With HISS, we obtain for S-decorated O vacancy near the interface of amorphous Al$_{2}$O$_{3}$ on amorphous InGaZnO$_{4}$ (in the amorphous Al$_{2}$O$_{3}$, 0.6 Å away from interface 1) (remark: one site in one model; the passivant doesn't stay bonded at the defect; includes a wider rearrangement of the stack; an unsure charge correction; its depth differs with its charge; the same calculation in HSE06 missed its lab check) a +6/+4 CTL referenced to the VBM of amorphous InGaZnO$_{4}$ of 1.76 eV.
Calculations on N on O's site with added H near the interface of amorphous SiO2 on amorphous InGaZnO4 (1.3 Å into the amorphous SiO2 from interface 1) with TASK (remark: one site in one model; one charge is only metastable; the passivant doesn't stay bonded at the defect; the same calculation in HSE06 missed its lab check) yield a +1/0 CTL referenced to the VBM of amorphous InGaZnO$_{4}$ of -0.64 eV.
With DFT-HSE06, we obtain for C on O's site with added H near the interface of amorphous HfO2 on amorphous InGaZnO4 (0.9 Å into the amorphous InGaZnO4 from interface 1) (remark: one site in one model; one charge is only metastable; the glass itself may hold the carrier; includes a wider rearrangement of the stack; an unsure charge correction; this method missed its lab check) a +5/+4 CTL referenced to the VBM of amorphous InGaZnO$_{4}$ of 3.36 eV, a +5/+3 CTL referenced to the VBM of amorphous InGaZnO$_{4}$ of 2.80 eV and a +3/-1 CTL referenced to the VBM of amorphous InGaZnO$_{4}$ of 3.60 eV.